DFT results

hybrid DFT (HSE06) predicts that oxygen-site sulfur in C-type yttria (chemical potentials referenced to the elemental phases) (remark: not checked against measurements) has a formation energy with Fermi level in mid gap of 3.74 eV, a most stable charge with Fermi level in mid gap of 0.00 e, a formation energy with Fermi level at valence band top (charge +4) of -1.80 eV, a formation energy with Fermi level at valence band top (charge +2) of 0.28 eV and a formation energy with Fermi level at valence band top (charge 0) of 3.74 eV.

transition-state theory on r2SCAN+rVV10 predicts that the reaction O-H* + SiH2Me2 → O-SiHMe2* + H2 (first ligand exchange) on a-SiO2 surface with an areal OH density of 4.1 × 10¹⁴ cm⁻² (computational cell spanning 1.45 nm^2) (remark: this method missed its lab check on barriers; one patch of a glass that a learned potential made) has a log10 of the rate constant of crossing the barrier in s⁻¹ (from the adsorbed state, 300 °C) of -0.2 and a log10 of the rate constant of crossing the barrier in s⁻¹ (from the adsorbed state, 400 °C) of 1.6.

ωB97X-D3(BJ) gives gaseous SiCl2(NCMe)⁺ (doublet, cation of: (acetonitrile)dichlorosilicon) a Si-Cl distance (center to ligand) of 1.998 Å, a Si-N distance of 1.838 Å, a Cl-Si-Cl angle of 116 degrees and a Cl-Si-N angle of 103 degrees.

r2SCAN+rVV10//rev-vdW-DF2 gives the reaction 2 MoOF4(g) + 3 HCHO(g) → Mo(s) + MoO2F2(g) + 3 CO(g) + 6 HF(g) (remark: this method missed its lab check, putting depositions too far uphill) an electronic reaction energy of 3.64 eV, a reaction free energy with each gas at 1 bar (200 °C) of 0.17 eV, a reaction free energy with each gas at 1 bar (300 °C) of -0.52 eV and a reaction free energy with each gas at 1 bar (400 °C) of -1.21 eV.